{"formula": "KSrFe2O6", "sg": "No. 225", "xc": "r2SCAN", "lowest energy among non-FM spin configurations, referenced to FM [meV per magnetic atom]": 81}